Simulation summary

Calculations on As substituting for Zn in ZnN6 [C2] (1 in 4) with DFT-HSE06 (remark: doubtful) yield a theoretical widest gap near the Fermi level of 2.007 eV.
Calculations on an In dopant on a Si site (site 1 of 3) in SnSi7C8 [Fmm2] (1 out of 14) with DD-RSH-CAM (remark: doubtful: the run may have ended in a false, metastable or unconverged electronic or spin state) yield a theoretical widest gap near the Fermi level of 1.135 eV, a net spin moment of the cell of 0.000 μB and a largest spin moment on one atom of 0.000 μB.
Calculations on Hf3N2O3 [Cmc2_1] with DD-r²SCANH yield a theoretical widest gap near the Fermi level of 5.216 eV and a theoretical gap between filled and empty levels of 5.216 eV.
Calculations on a neutral Ge antisite on the Sn site (site 3 of 3) in Sn3GeO8 [Cm] (supercell of 36 atoms) with DD-r²SCANH yield a theoretical widest gap near the Fermi level of 5.218 eV and a theoretical gap between filled and empty levels of 5.218 eV.
With HISS, we obtain for a neutral vacancy on the Fe sublattice in Ba2FeTaO6 [Fm-3m] (supercell of 40 atoms) (remark: not the ground state; doubtful: the moment doesn't fit the electron count, so bands are partly filled on this k-mesh) a theoretical widest gap near the Fermi level of 2.491 eV, a theoretical gap between filled and empty levels of 0.000 eV, a net spin moment of the cell of 17.15 μB and a largest spin moment on one atom of 4.234 μB.
Calculations on a neutral vacancy on the Na sublattice (14-fold site) in Na5Co2S4Br [I4mm] (supercell of 36 atoms) with DFT-HSE06 (remark: doubtful) yield a theoretical widest gap near the Fermi level of 1.637 eV.
Calculations on a Mn dopant on a Ta site in Ta2O5 [Pmmn] (dopant: Mn, 12.5%) with DFT-r2SCAN (remark: doubtful: the cell isn't fully relaxed) yield a theoretical widest gap near the Fermi level of 0.538 eV and a theoretical gap between filled and empty levels of 0.451 eV. In experiments on undoped Ta2O5 (phase not stated), the band gap is 3.9 eV.
With DFT-HSE06, we obtain for a Zn dopant on an Al site (site 1 of 2) in ScInAl2N4 [Pmm2] (1 out of 8) (remark: doubtful: the cells may be in different spin or electronic states, so their differences needn't come from the stated change) a theoretical widest gap near the Fermi level of 2.230 eV, a net spin moment of the cell of 0.000 μB and a largest spin moment on one atom of 0.000 μB.